surface step AlI2* + CuCl* → AlClI2* + Cu* on the aluminum-terminated (001) face of θ-CuAl2
functional: rev-vdW-DF2
r(Cu···Cl) of the scissile bond in the transition structure: 3.16 angstrom
Al-Cl bond length in the transition state (forming bond): 2.90 angstrom
modulus of the imaginary harmonic frequency of the transition structure on a rigid slab: 104 1/cm
Bader charge on the adsorbate in the transition state (net): -1.94 e
zero-point energy correction to the forward activation energy: -0.02 eV